Computed values

Crystal  Space group  Method  Result
CrZrO4  I41md  HSE06 hybrid DFT  computed direct gap Eg^dir 1.44 eV
monoclinic lead phosphate  C2/c  r2SCAN meta-GGA  computed direct gap Eg^dir 4.27 eV
triclinic Hf3YGd3O11  P1  HSE06 hybrid DFT  computed direct gap Eg^dir 1.62 eV
orthorhombic CuLiPO3F  Pnma  HSE06 hybrid DFT  computed direct gap Eg^dir 4.55 eV; density 2.43 g/cm^3; decomposition energy (negative if stable) 125 meV/atom
orthorhombic VInTe3  Pnma  r2SCAN+rVV10  computed direct gap Eg^dir 0.50 eV
CdFe2S4  I-42m  HSE06 hybrid DFT  computed direct gap Eg^dir 1.83 eV
Mg2PdF6  P-31m  HSE06 hybrid DFT  computed direct gap Eg^dir 4.51 eV
rhombohedral B2O2S  R32  HSE06 hybrid DFT  computed direct gap Eg^dir 5.22 eV
monoclinic V3MnCa2O6  C2/m  HSE06 hybrid DFT  computed direct gap Eg^dir 2.85 eV
AuSbO4  P21/m  r2SCAN meta-GGA  computed direct gap Eg^dir 2.05 eV
orthorhombic Ta3N3SeS2  Pmmn  B3LYP  computed direct gap Eg^dir 1.77 eV; density 4.47 g/cm^3
cubic FeCsSiO4  F-43m  r2SCAN+U  computed direct gap Eg^dir 3.37 eV
LT-lithium cobalt oxide  -  r2SCAN+U  computed direct gap Eg^dir 2.98 eV
Li4CaTeI4  P3m1  HSE06 hybrid DFT  computed direct gap Eg^dir 4.13 eV; computed fundamental gap including spin–orbit effects 3.42 eV
tetragonal TiGeMoO6  P-421m  HSE06 hybrid DFT  computed direct gap Eg^dir 0.88 eV; density 5.61 g/cm^3
SrMn3O4  C2/c  r2SCAN+U  computed direct gap Eg^dir 1.63 eV
triclinic MnBiF6  P-1  r2SCAN+U+rVV10  computed direct gap Eg^dir 1.86 eV
K3LaBi2Se6  C2/m  HSE06 hybrid DFT  computed direct gap Eg^dir 2.74 eV
Cu3AsO4  I-42m  HSE06 hybrid DFT  computed direct gap Eg^dir 0.53 eV; computed fundamental gap including spin–orbit effects 0.37 eV
monoclinic TiGaAsO6  Pc  r2SCAN+rVV10  computed direct gap Eg^dir 1.99 eV
hexagonal Mn3C6N8S3  P-6  HSE06 hybrid DFT  computed direct gap Eg^dir 2.66 eV
tetragonal Cs4OHI3  P4mm  HSE06 hybrid DFT  computed direct gap Eg^dir 4.32 eV
tetragonal VMg5O6  P4/mmm  HSE06 hybrid DFT  computed direct gap Eg^dir 3.83 eV
orthorhombic NaSbN2  Pna21  r2SCAN meta-GGA  computed direct gap Eg^dir 1.96 eV